Calculated properties

Task: estimate the r2SCAN+rVV10 result for pseudomorphic Os on bare c-TaN(100) (1-ML overlayer) (remark: depends on the slab's thickness, as the crystal is unstable; includes a change of the substrate itself; a soft, vacancy-free slab, unlike the real crystal; the slab's layers can slide, which moves energies by 0.2 eV).
Answer: WF 4.45 eV, shortest adlayer–N(substrate) interatomic distance, first adlayer 2.03 Å, Bader atomic charge averaged over the first layer -0.37 e, size of the outermost atomic layer's Hirshfeld spin moment, per atom 0.00 μ_B and E$_d$ − E$_F$ of the surface layer -1.13 eV

Task: estimate the HSE06 result for one added water molecule (whole or as two hydroxyls) in amorphous In-Zn oxide (In:Zn = 1:3) (at a site beside a void where it rests at charge 0 as two hydroxyls, with O bonded to Zn at 1.95 Å, Zn at 2.09 Å, Zn at 2.13 Å, and O bonded to Zn at 2.01 Å, In at 2.19 Å, Zn at 2.46 Å) (remark: a learned potential made the glass; not checked against measurements, and a related check on crystals missed; one site in one model; includes a lasting rearrangement of the glass).
Answer: energy of two hydroxyls relative to the intact molecule -0.70 eV

Q: What does optB88-vdW//rev-vdW-DF2 give for CH$_3$OH on Ru(10$\bar{1}$5) precovered with 1.8 ethylbenzene molecules per nm² (1.69 nm² cell, PhEt: ethylbenzene) (remark: the same calculation in rev-vdW-DF2 missed its lab check on clean surfaces)?
A: The ΔE$_{ads}$ (negative for stable adsorption) is -0.71 eV.

Q: What does RPBE on rescaled r2SCAN geometries give for TiN (Fm$\bar{3}$m, No. 225) (remark: not checked against measurements)?
A: The bulk ballistic conductance per unit area along [111] at 300 K is 1.29 ×10¹⁵ S/m².

Task: estimate the RPBE result for a Σ5 (001) coincidence-site-lattice twist boundary decorated with sulfur in body-centred cubic molybdenum (1.01 solutes per nm² of boundary) (remark: the same calculation in r2SCAN missed its lab check).
Answer: strongest-binding-site segregation energy, relative to the most stable site in bulk Mo (negative if bound) -2.39 eV

Q: What does ωB97M-V/C-PCM//B3LYP-D4 give for Ga–N bond cleavage in Ga(OH)$_2$(H$_2$O)-NHGa(OH)$_2$(H$_2$O) (GaN cluster model) by two HF molecules in aqueous solution (extra explicit H2O: 3, etchant: 1 mol/L, preassociated, pathway: metal binds incoming ligand first) (remark: this method missed its lab check; rough, as its top isn't a saddle; the metal has fewer neighbors than in many solids, so may react far more easily than its film; the metal may hold too few waters; ωB97M-V's barriers on metals are below measured ones; forms with a further bridge, which can be much lower, were left out)?
A: The largest free energy barrier at 25 °C measured from the reactants or any preceding minimum is 64.8 kJ mol⁻¹ and the base-10 logarithm of the per-bond Eyring rate in s⁻¹ at 25 °C and a pre-associated etchant concentration of 1 mol L⁻¹ is 1.4.

Task: estimate the CCSD(T)//ωB97X-D3(BJ) result for dissociative ionization of gaseous AlH$_3$(C$_2$H$_4$) to AlH$_3$⁺ + C$_2$H$_4$ + 2e⁻ by electron impact (remark: not checked against measurements).
Answer: thermochemical threshold E$_{th}$(0 K) 10.85 eV

Task: estimate the r2SCAN result for an O atom (bonded to 3 In and 1 Zn at 2.12 to 2.25 Å) in amorphous InGaZnO_x (In/Ga/Zn molar ratio 2/2/1) (quenched, defect-free, sample ID 8) (remark: such values missed their lab check; a learned potential made the glass).
Answer: C_Q (e²qQ/h) of ¹⁷O 2.38 MHz and electric field gradient asymmetry parameter 0.83

Q: What does RPBE give for Si substituting for Ni at the coincidence interface of NiAl(110) with Si-terminated 3C-SiC(111) (one solute atom per 1.16 nm², matched at 10:14 surface cells, rotated by 10.9°, SiC strained by 1.4% and -0.6%) (remark: the same calculation in r2SCAN missed its lab check; an idealized interface, with no sites tried inside the SiC; includes a transfer of charge that parted faces wouldn't have)?
A: The Rice-Wang change in work of separation per solute atom, solute on the SiC fracture surface (negative if embrittling) is -0.88 eV.

Task: estimate the r2SCAN result for one added water molecule (whole or as two hydroxyls) in amorphous In-Zn oxide (In:Zn = 1:5) (at a site beside a void where it rests at charge 0 as two hydroxyls, with O bonded to Zn at 2.05 Å, Zn at 2.06 Å, Zn at 2.21 Å, and O bonded to Zn at 1.95 Å, Zn at 2.01 Å, Zn at 2.05 Å, Fermi level at the conduction band minimum, against water vapour) (remark: a learned potential made the glass; not checked against measurements, and a related check on crystals missed; without dispersion; one site in one model; includes a lasting rearrangement of the glass).
Answer: formation energy at charge 0 -0.36 eV

Task: estimate the ωB97X-D3(BJ) result for the reactant adduct of the vapor-phase abstraction step WF$_6$ + SiH$_3$ → WF$_5$ + SiH$_3$F (spin multiplicity 2).
Answer: relative entropy at 298 K and 1 bar (vs. separated reactants) -72.2 J/(mol K), overall charge on the first reactant's atoms by Hirshfeld (stockholder) partitioning 0.02 e and net spin population on the first reactant fragment 0.01

Q: What does RPBE//r2SCAN+rVV10 give for the etch step *HfCl2 + *O + HF(g) + H2O(g) → *HfCl2-F + *O-H + H2O(g) (HF splitting its H-F bond over HfCl2 and O, with H2O as the proton's relay) on chlorinated m-HfO$_2$($\bar{1}$11), terminal Cl 2.3 nm⁻², bridging Cl 6.9 nm⁻² (at a site where one Hf atom starts bonded to O at 1.98, O at 2.03, O at 2.06, O at 2.17, O at 2.31, Cl at 2.42, Cl at 2.73 Å, 1.31 nm² cell) (remark: not checked against measurements; a barrierless path may exist; a better way to the gas may need less; a higher saddle may lie on the way; includes the strain of a crowded layer)?
A: The overall energy barrier, desorption included (largest energy rise from any state to any later state) is 2.11 eV.